Simulation summary

Within PBEsol on HSE06 geometries, the hydrogen–gallium complex (H$_\text{i}$–Ga$_\text{Al}$) in aluminum nitride (charge 0, spin 1/2, about Cs symmetry, nucleus: Al with 4 N at 1.90 to 1.92 Å and 1 H at 1.97 Å, 1.97 Å from the atom with the most spin, mean of 2 alike) (remark: this charge is never the stable one) is found to have a quadrupole coupling eQVzz/h of ²⁷Al of 2.20 MHz and a net spin on the atom (in its Voronoi cell) of 0.008 electrons.
Vanadium substituting for aluminum in corundum (alumina) (charge 0, spin 1, about C3 symmetry, nucleus: Al with 6 O at 1.85 to 1.97 Å, 2.81 Å from the atom with the most spin, mean of 3 alike) was studied in r²SCAN on HSE06 geometries, where its quadrupole coupling eQVzz/h of ²⁷Al equals 1.61 MHz and its net spin on the atom (in its Voronoi cell) equals 0.002 electrons.